First-principles data

binary-encounter-Bethe (BEB) theory on G0W0 levels//ωB97X-D3(BJ) gives gaseous CrCp(NH2) (name: amido(cyclopentadienyl)chromium) (remark: not checked against measurements) an electron-impact total ionization cross section (TICS) at 8 eV of 0.0648 Å², an electron-impact total ionization cross section (TICS) at 10 eV of 0.736 Å², an electron-impact total ionization cross section (TICS) at 12 eV of 1.91 Å², an electron-impact total ionization cross section (TICS) at 15 eV of 4.06 Å², an electron-impact total ionization cross section (TICS) at 20 eV of 8.04 Å² and an electron-impact total ionization cross section (TICS) at 30 eV of 13.7 Å².
binary-encounter-Bethe (BEB) theory on G0W0 levels//ωB97X-D3(BJ) gives gaseous MoO(OEt) (name: ethoxooxomolybdenum) (remark: not checked against measurements) an electron-impact total ionization cross section (TICS) at 8 eV of 0.0183 Å², an electron-impact total ionization cross section (TICS) at 10 eV of 0.374 Å², an electron-impact total ionization cross section (TICS) at 12 eV of 0.957 Å², an electron-impact total ionization cross section (TICS) at 15 eV of 2.53 Å², an electron-impact total ionization cross section (TICS) at 20 eV of 5.60 Å² and an electron-impact total ionization cross section (TICS) at 30 eV of 9.90 Å².
binary-encounter-Bethe (BEB) theory on G0W0 levels//ωB97X-D3(BJ) gives gaseous Mo(NtBu)H (name: (tert-butylimido)hydridomolybdenum) (remark: not checked against measurements) an electron-impact total ionization cross section (TICS) at 8 eV of 0.0453 Å², an electron-impact total ionization cross section (TICS) at 10 eV of 0.629 Å², an electron-impact total ionization cross section (TICS) at 12 eV of 1.82 Å², an electron-impact total ionization cross section (TICS) at 15 eV of 4.31 Å², an electron-impact total ionization cross section (TICS) at 20 eV of 8.99 Å² and an electron-impact total ionization cross section (TICS) at 30 eV of 15.2 Å².
binary-encounter-Bethe (BEB) theory on G0W0 levels//ωB97X-D3(BJ) gives gaseous Hf(NHMe)(NMe2)3 (name: tris(dimethylamido)(methylamido)hafnium) (remark: not checked against measurements) an electron-impact total ionization cross section (TICS) at 8 eV of 0.0496 Å², an electron-impact total ionization cross section (TICS) at 10 eV of 1.37 Å², an electron-impact total ionization cross section (TICS) at 12 eV of 3.13 Å², an electron-impact total ionization cross section (TICS) at 15 eV of 6.85 Å², an electron-impact total ionization cross section (TICS) at 20 eV of 15.2 Å² and an electron-impact total ionization cross section (TICS) at 30 eV of 26.8 Å².
binary-encounter-Bethe (BEB) theory on G0W0 levels//ωB97X-D3(BJ) gives gaseous TaF (name: tantalum monofluoride) (remark: not checked against measurements) an electron-impact total ionization cross section (TICS) at 8 eV of 0.239 Å², an electron-impact total ionization cross section (TICS) at 10 eV of 1.36 Å², an electron-impact total ionization cross section (TICS) at 12 eV of 2.41 Å², an electron-impact total ionization cross section (TICS) at 15 eV of 3.61 Å², an electron-impact total ionization cross section (TICS) at 20 eV of 5.12 Å² and an electron-impact total ionization cross section (TICS) at 30 eV of 6.75 Å².
binary-encounter-Bethe (BEB) theory on Hartree-Fock orbitals with an ωB97M-V threshold gives gaseous Sn(dmae)2 (name: bis(2-dimethylaminoethoxo)tin) (remark: not checked against measurements) an electron-impact total ionization cross section (TICS) at 8 eV of 0.224 Å², an electron-impact total ionization cross section (TICS) at 10 eV of 0.874 Å², an electron-impact total ionization cross section (TICS) at 12 eV of 1.92 Å², an electron-impact total ionization cross section (TICS) at 15 eV of 4.41 Å², an electron-impact total ionization cross section (TICS) at 20 eV of 10.7 Å² and an electron-impact total ionization cross section (TICS) at 30 eV of 20.8 Å².
binary-encounter-Bethe (BEB) theory on G0W0 levels//ωB97X-D3(BJ) predicts that gaseous TaO(OH) (name: hydroxooxotantalum) (remark: not checked against measurements; spin-contaminated) has an electron-impact total ionization cross section (TICS) at 8 eV of 0.0970 Å², an electron-impact total ionization cross section (TICS) at 10 eV of 0.726 Å², an electron-impact total ionization cross section (TICS) at 12 eV of 1.28 Å², an electron-impact total ionization cross section (TICS) at 15 eV of 2.48 Å², an electron-impact total ionization cross section (TICS) at 20 eV of 4.38 Å² and an electron-impact total ionization cross section (TICS) at 30 eV of 6.73 Å².